First-principles data

Calculations on an O atom (bonded to 1 In, 1 Ga and 1 Zn at 1.83 to 2.14 Å) in a-InGaZnO₄ (cooling rate 3 K/ps) (defect-free, quenched sample 1) with r2SCAN with semicore states (remark: such values missed their lab check; a learned potential made the glass) yield an oxygen-17 quadrupolar coupling C_Q of 5.55 MHz.